Computed values

Within r²SCAN+U, CuGa2O(SeO3)3 (space group Pmna) is found to have an energy above the hull (EAH) of 10 meV/atom and a calculated density of 4.73 g cm⁻³.
Within r²SCAN+rVV10, Cs2K3AuP2 (space group P63/mmc) is found to have an energy above the hull (EAH) of 0.0 meV/atom, a cohesive energy (E_coh) of 2.39 eV atom⁻¹, a calculated density of 3.81 g cm⁻³ and an energy of formation including the spin-orbit interaction of -0.493 eV atom⁻¹.
Within r²SCAN+rVV10, Ca4PAt5 (space group C2/m) is found to have a V/N of 37.2 Å³/atom.
Within r²SCAN shifted to the HSE06 gap, K2NaBiO4 (space group I-4) is found to have a n(0) of 1.77, an electronic contribution to the dielectric constant of 3.15, a real part of the complex refractive index at 589 nm of 1.85, a long-wavelength Δn of 0.035, a birefringence Δn at 589 nm of 0.030 and an Abbe value of 12.